monoclinic AuMgRbSe<sub>2</sub> (P2/c, no. 13) by r2SCAN+D3(BJ)+SOC (remark: doubtful) => hole effective mass (harmonic mean over directions) 0.600 m_e